First-principles data

Calculations on the reaction CH3CH2CH2CH3* → CH3CH2CH2CH2* + H* on Al/Cu-terminated θ-CuAl2(101) with harmonic transition-state theory on rev-vdW-DF2 (remark: this method missed its lab check on barriers) yield a log₁₀ of the forward rate constant k_f (s⁻¹) at 200 °C of -3.6, a log₁₀ of the forward rate constant k_f (s⁻¹) at 300 °C of -1.0, a log₁₀ of the forward rate constant k_f (s⁻¹) at 400 °C of 0.9, a log10 of the reverse reaction rate per site in s⁻¹ at unit coverages and 300 °C of 0.8 and a log10 of the reaction probability per incident gas molecule at 300 °C of -13.5.

Calculations on CH2OH* → CH2* + OH* on Co/Si-terminated CoSi2(110) with harmonic transition-state theory on r2SCAN+rVV10//rev-vdW-DF2 (remark: the same calculation in rev-vdW-DF2 missed its lab check on barriers) yield a log₁₀ of the forward rate constant k_f (s⁻¹) at 200 °C of 9.0, a log₁₀ of the forward rate constant k_f (s⁻¹) at 300 °C of 9.8, a log₁₀ of the forward rate constant k_f (s⁻¹) at 400 °C of 10.3 and a log10 of the reverse reaction rate per site in s⁻¹ at unit coverages and 300 °C of -5.2.

With harmonic transition-state theory on rev-vdW-DF2, we obtain for the bond scission of adsorbed CH4 that gives CH3* and H* on iridium (100) (remark: this method missed its lab check on barriers) a log₁₀ of the forward rate constant k_f (s⁻¹) at 200 °C of 8.2, a log₁₀ of the forward rate constant k_f (s⁻¹) at 300 °C of 8.6, a log₁₀ of the forward rate constant k_f (s⁻¹) at 400 °C of 9.0, a log10 of the reverse reaction rate per site in s⁻¹ at unit coverages and 300 °C of 7.1 and a log10 of the reaction probability per incident gas molecule at 300 °C of -2.7.

Calculations on the reaction [CH3][N]1[SiH2]2[N]([CH3])[C]12[CH3]* → cyclo[C(CH3)(NCH3)N(CH3)SiH2]* on Ni/Si-terminated NiSi(010) (axes b < a < c) with harmonic transition-state theory on optB88-vdW//rev-vdW-DF2 (remark: the same calculation in rev-vdW-DF2 missed its lab check on barriers; a bond is so stretched that an adsorbate may be little more than its pieces; further bonds break past the saddle) yield a log₁₀ of the forward rate constant k_f (s⁻¹) at 200 °C of 7.1, a log₁₀ of the forward rate constant k_f (s⁻¹) at 300 °C of 8.3 and a log₁₀ of the forward rate constant k_f (s⁻¹) at 400 °C of 9.1.